Formula  Functional  Remark  Result
a Σ3(112) grain boundary in W with N in hole 1  HSE06 (on a learned potential's structure, mesh ang: 24)  -  grain boundary segregation energy per defect -1.91 eV; grain boundary formation energy -1.51 J m⁻²
oxygen on Pt(111), after 30 L of O2 at 200 K  the mean of r2SCAN and BEEF-vdW  a saddle wasn't confirmed  adsorption energy of the last-adsorbed oxygen atoms -1.08 eV; mean Ead of atomic oxygen -1.08 eV
As migration along Si²⁺-O-Si⁴⁺ at the Si(111)/SiO₂ interface under +0.4% strain (model A, across site 5, Si-O-Si angle 130°)  HSE06 hybrid DFT  -  formation energy with respect to the atom in crystalline silicon 2.71 eV; final-state energy relative to the initial state of the hop -0.120 eV; diffusion barrier 0.92 eV
oxygen on Fe(110) at +0.5% strain  HSE06 (free layers: 2, layers: 4)  -  ΔE_ads(O, θ = 1/4 ML) -3.81 eV; work function at 1/4 ML relative to the clean surface 0.44 eV